Li3OsO4 (C2/m) by r2SCAN-L (remark: not the ground state) -> net spin moment 0.29 μB per atom
Fe6GaGe (Fm-3m) by PBEsol+SOC -> net spin moment 1.68 μB per atom
nickel tungsten oxide (P21/c) by TASK -> net spin moment 0.33 μB per atom
Ca2CuFeO3S(100) surface (P4/nmm), 7.5 Å slab by DFT (PBEsol) -> net spin moment 0.54 μB per atom